First-principles data

| compound | space group | case | experimental value | functional | remark | result |
|---|---|---|---|---|---|---|
| cristobalite-type AlPO4 | I-4, tetragonal | - | AlPO4 (phase not stated): density 2.59 g/cm³ (298 K, hexagonal) | DFT-HSE06 | - | density 2.112 g/cm³; mean distance to the nearest neighbour 1.555 Å; lattice constant a 5.088 Å; lattice constant c 7.407 Å; shortest distance from Al to another atom 1.734 Å |
| Li6SbAs | P4/mmm | 1 + 1 superlattice | - | DFT-r2SCAN | - | density 3.135 g/cm³; mean distance to the nearest neighbour 2.714 Å; lattice constant a 4.464 Å; lattice constant c 6.335 Å; mean distance from Sb to its 8 nearest neighbours 2.785 Å; mean distance from As to its 8 nearest neighbours 2.691 Å |
| CdPb2S3 | Immm | - | - | DFT-r2SCAN | - | density 7.029 g/cm³; mean distance to the nearest neighbour 2.803 Å; lattice constant a 4.054 Å; lattice constant b 5.895 Å; lattice constant c 12.32 Å; mean distance from the Cd site to its 6 nearest neighbours 2.800 Å |
| Pb3HgSe2Te2 | R3m, rhombohedral | - | - | DFT-HSE06 | - | density 8.286 g/cm³; mean distance to the nearest neighbour 2.986 Å; lattice constant a 4.436 Å; lattice constant c 43.57 Å; mean distance from the Hg site to its 6 nearest neighbours 3.038 Å |
| Fr2Tl3InCl6 | Amm2, orthorhombic | - | - | DFT-r2SCAN | doubtful: the cells may differ in a second way, such as a distortion that only some of them made, so their differences needn't come from the stated change | density 5.072 g/cm³; mean distance to the nearest neighbour 3.060 Å; lattice constant a 6.568 Å; lattice constant b 6.704 Å; lattice constant c 20.62 Å; mean distance from Tl to its 6 nearest neighbours 3.305 Å |
| Rb2LaBiTe3S | Pm, monoclinic | - | - | DFT-r2SCAN | - | density 5.092 g/cm³; mean distance to the nearest neighbour 3.122 Å; lattice constant a 8.046 Å; lattice constant b 4.524 Å; lattice constant c 8.792 Å; β of the conventional cell 107.9 ° |
| Hf2NbIn | P4/mmm, tetragonal | - | - | DFT-PBEsol | - | density 11.58 g/cm³; mean distance to the nearest neighbour 2.942 Å; lattice constant a 3.482 Å; lattice constant c 6.677 Å; mean distance from the Hf site to its 14 nearest neighbours 3.173 Å |
| Ga3BNP3 | Amm2, orthorhombic | - | - | DFT-PBEsol | - | density 4.372 g/cm³; mean distance to the nearest neighbour 1.983 Å; lattice constant a 3.485 Å; lattice constant b 7.088 Å; lattice constant c 10.05 Å; mean distance from the P site to its first shell of neighbours 2.005 Å |
| SrSn3Se4 | Pm-3m, cubic | - | - | DFT-PBEsol | - | density 5.799 g/cm³; mean distance to the nearest neighbour 3.007 Å; lattice constant a 6.014 Å; mean distance from Sn to its 6 nearest neighbours 3.007 Å; mean distance from Sr to its 6 nearest neighbours 3.007 Å |
| Fe3Si | I4/mmm, tetragonal | - | Fe3Si (Fm-3m): density 7.24 g/cm³ (X-ray) | DFT-PBEsol | - | density 7.688 g/cm³; mean distance to the nearest neighbour 2.394 Å; mean distance from Si to its 8 nearest neighbours 2.394 Å |
| PbGe9 | Cm, monoclinic | - | - | DFT-r2SCAN | - | density 5.850 g/cm³; mean distance to the nearest neighbour 2.481 Å; lattice constant a 13.60 Å; lattice constant b 4.095 Å; lattice constant c 10.06 Å; β of the conventional cell 119.3 ° |
| Ga2SnTe | I-42d | - | - | DFT-r2SCAN | - | density 5.345 g/cm³; mean distance to the nearest neighbour 2.658 Å; lattice constant a 6.194 Å; lattice constant c 12.49 Å; mean distance from the Ga site to its 4 nearest neighbours 2.691 Å |
| K2RbScI6 | R3 | - | - | DFT-PBEsol | - | density 3.541 g/cm³; mean distance to the nearest neighbour 3.060 Å; lattice constant a 8.516 Å; lattice constant c 21.73 Å; mean distance from the Sc site to its 6 nearest neighbours 2.877 Å |
| Ti5Rh | P4/mmm, tetragonal | - | - | DFT-r2SCAN | - | density 5.801 g/cm³; mean distance to the nearest neighbour 2.749 Å; lattice constant a 3.033 Å; lattice constant c 10.65 Å; mean distance from the Rh site to its 12 nearest neighbours 2.790 Å |
| ZrTe2Se | P21/m, monoclinic | - | - | r2SCAN+D3(BJ) | - | density 6.429 g/cm³; mean distance to the nearest neighbour 2.738 Å; lattice constant a 5.661 Å; lattice constant b 3.897 Å; lattice constant c 10.11 Å; β of the conventional cell 99.88 ° |
| ScTeBr | C2/m | - | - | r2SCAN+D3(BJ) | - | density 3.998 g/cm³; mean distance to the nearest neighbour 2.675 Å; lattice constant a 14.13 Å; lattice constant b 4.466 Å; lattice constant c 7.664 Å; β of the conventional cell 119.9 ° |
| chalcopyrite CdSiAs2 | I-42d | - | density 5.117 g/cm³ (chalcopyrite, X-ray), a = 5.884, c = 10.882 Å (chalcopyrite, 298 K) | DFT-r2SCAN | - | density 5.029 g/cm³; mean distance to the nearest neighbour 2.437 Å; lattice constant a 5.920 Å; lattice constant c 10.94 Å; mean distance from Cd to its 4 nearest neighbours 2.650 Å |
| MgZn5Te2Se4 | Cm, monoclinic | - | - | DFT-r2SCAN | - | density 5.049 g/cm³; mean distance to the nearest neighbour 2.500 Å; lattice constant a 21.71 Å; lattice constant b 4.131 Å; lattice constant c 6.764 Å; β of the conventional cell 90.23 ° |
| Si4C3Ge | P-43m | -3% biaxial strain in the (001) plane | - | DFT-r2SCAN | - | density 3.776 g/cm³; mean distance to the nearest neighbour 1.966 Å; shortest distance from Ge to its first shell of neighbours 2.175 Å; longest distance from Ge to its first shell of neighbours 2.175 Å; strain normal to the (001) plane 2.030 % |
| VRh2Cu | Ama2 | - | - | DFT-r2SCAN | - | density 10.25 g/cm³; mean distance to the nearest neighbour 2.515 Å; lattice constant a 4.283 Å; lattice constant b 9.412 Å; lattice constant c 5.148 Å; mean distance from the Cu site to its 12 nearest neighbours 2.631 Å |
| Tl3Ga3SSe5 | Cm, monoclinic | - | - | r2SCAN+D3(BJ) | - | density 6.324 g/cm³; mean distance to the nearest neighbour 2.500 Å; lattice constant a 16.82 Å; lattice constant b 3.875 Å; lattice constant c 12.12 Å; β of the conventional cell 123.8 ° |
| Mg2HgO3 | P4/nmm, tetragonal | - | - | DFT-r2SCAN | - | density 7.165 g/cm³; mean distance to the nearest neighbour 2.094 Å; lattice constant a 3.147 Å; lattice constant c 13.91 Å; mean distance from the Hg site to its 6 nearest neighbours 2.433 Å |
| CaGeP2O8 | C2/m, monoclinic | - | - | DFT-HSE06 | - | density 3.594 g/cm³; mean distance to the nearest neighbour 1.619 Å; lattice constant a 7.797 Å; lattice constant b 5.100 Å; lattice constant c 7.038 Å; β of the conventional cell 92.13 ° |
| AuPt | P-6m2, hexagonal | - | - | DFT-r2SCAN | - | density 16.19 g/cm³; mean distance to the nearest neighbour 2.701 Å; lattice constant a 4.147 Å; lattice constant c 2.701 Å; mean distance from the Pt site to its 8 nearest neighbours 2.737 Å |